DFT results

1. transition state of the gas-phase silylation Sc(MeCp)3 + SiH4 → Sc(MeCp)2(SiH3) + MeCpH, singlet path; MeCpH: 1-methylcyclopentadiene: ωB97X-D3(BJ) length of the breaking Sc–C bond 2.57 Å, Mayer bond order of the breaking Sc–C bond 0.77, length of the breaking H–Si bond 1.82 Å, Mayer bond order of the breaking H–Si bond 0.37, d(Sc–Si) of the forming bond 2.82 Å, MBO of the forming Sc–Si bond 0.50
2. product complex of the gas-phase silylation Sc(MeCp)3 + SiH4 → Sc(MeCp)2(SiH3) + MeCpH, singlet; MeCpH: 1-methylcyclopentadiene: ωB97X-D3(BJ) interatomic distance R(Sc-C) for the bond cleaved during the reaction 2.91 Å, Sc–C Mayer BO (bond cleaved in the reaction) 0.31, interatomic distance R(H-Si) for the bond cleaved during the reaction 2.84 Å, H–Si Mayer BO (bond cleaved in the reaction) 0.00, Sc-Si internuclear distance for the bond formed in going from reactants to products 2.71 Å, Mayer bond order of the Sc–Si bond formed in the reaction 0.81
3. product complex of the gas-phase ligand exchange ScCp3 + Al(CH3)3 → Sc(CH3)Cp2 + Al(CH3)2Cp, singlet: ωB97X-D3(BJ) interatomic distance R(Sc-C) for the bond cleaved during the reaction 4.40 Å, Sc–C Mayer BO (bond cleaved in the reaction) 0.00, interatomic distance R(Al-C) for the bond cleaved during the reaction 2.08 Å, Al–C Mayer BO (bond cleaved in the reaction) 0.67, Sc-C internuclear distance for the bond formed in going from reactants to products 2.45 Å, Mayer bond order of the Sc–C bond formed in the reaction 0.52
4. gaseous ScMe2, name: dimethylscandium: ωB97X-D3(BJ) central atom–ligand distance d(Sc–C) 2.174 Å, C–Sc–C angle 118 °
5. ScBr₃ + Zn(C₂H₅)₂ → Sc(C₂H₅)Br₂ + Zn(C₂H₅)Br (gas-phase ligand exchange): ωB97X-D3(BJ) length of the newly formed Sc–C bond in the first product 2.11 Å, Sc-C Mayer BO (bond formed, product 1) 1.02, Hirshfeld charge q(Sc) in the first product 0.55 e, Zn–Br internuclear separation for the new bond in the second-listed product 2.24 Å, Mayer bond order between the newly bonded Zn and Br atoms in the second product 1.04, Hirshfeld charge on Zn in the second product 0.48 e
6. gas-phase silylation Sc(MeCp)3 + SiH4 → Sc(MeCp)2(SiH3) + MeCpH, MeCpH: 1-methylcyclopentadiene: ωB97X-D3(BJ) length of the reacting Sc–C bond in the first reactant 2.50 Å, MBO of the reacting Sc–C bond in reactant 1 1.63, Hirshfeld stockholder charge of the first reactant's scandium atom 0.42 e, r(H-Si) for the reacting bond of reactant 2 1.48 Å, Mayer bond order of the reacting H-Si bond in the second reactant 0.96